First-principles data

1. Cs₂InCrI₆ [Fm3̄m]: DFT (r2SCAN) electron effective mass in the lightest direction 1.74 m₀, electron effective mass in the heaviest direction 16.5 m₀, conduction-band density of states effective mass 9.06 m₀, interband spacing to the next-higher band at the electron band edge 0.00 eV, closest approach in energy of the next band to the lowest conduction band in the vicinity of the CBM 0.00 eV, minimum eigenvalue of the hole effective-mass tensor 0.25 m₀
2. Pr3Sc2Ga3O12 [Ia-3d]: DFT (r2SCAN) mass density 5.80 g/cm3, energy above the lowest-energy combination of other phases -39 meV per atom
3. Sr₂HfZrO₆ [P2₁/c]: DFT (r2SCAN) high-frequency dielectric constant 4.16, frequency of the lowest Γ-point optical mode 91 cm⁻¹, ω_max(Γ) with LO–TO splitting 800 cm⁻¹, mean polar phonon frequency 168 cm⁻¹
4. B₂O₃ [C2]: DFT (r2SCAN) high-frequency dielectric constant 2.05